First-principles data

Calculations on a complex of Fe replacing Ga and a H interstitial in β-gallia (space group C2/m, monoclinic) (charge 0, spin 2, on the Ga site with 6 O at a mean 2.00 Å, about C1 symmetry, nucleus: H with 1 O at 0.99 Å, part of the defect, 3.01 Å from the atom with the most spin) with HSE06 yield a ¹H principal hyperfine coupling constant (smallest in magnitude) of -1.25 MHz, a median-magnitude eigenvalue of A(¹H) of -1.79 MHz and a strongest principal component of the ¹H hyperfine interaction of 7.10 MHz.